DFT results

| compound | space group | case | theory | remark | result |
|---|---|---|---|---|---|
| monoclinic ZrO₂ | P2₁/c | Ga–vacancy complex (Ga(Zr)–V(O)), charge +2, spin 1/2, on the O site with 3 Zr at a mean 2.09 Å, about C1 symmetry, nucleus: Zr with 6 O at 2.02 to 2.20 Å, 2.18 Å from the atom with the most spin | HSE | - | quadrupole interaction constant eQV_zz/h for zirconium-91 -76.4 MHz; ηQ 0.26; ∫(ρ↑ − ρ↓) dV over the atom's Voronoi cell -0.017 electrons; integrated s spin density inside the atomic PAW sphere -0.003 electrons; spin-up minus spin-down p occupation in the atom's PAW sphere -0.001 electrons; d-projected spin magnetization within the atom's PAW sphere -0.012 electrons |
| HfZrO4 | Pc | C on O's site next to Sc on Hf's site, polar orthorhombic phase, Hf and Zr in alternate (001) planes, charge +2, spin 1/2, on the O site with 1 Hf and 2 Zr at a mean 2.11 Å, about C1 symmetry, nucleus: Zr with 7 O at 2.09 to 2.26 Å, 3.21 Å from the atom with the most spin | r2SCAN on HSE06 geometries | the sign means little, as η is near 1 | quadrupole interaction constant eQV_zz/h for zirconium-91 20.4 MHz |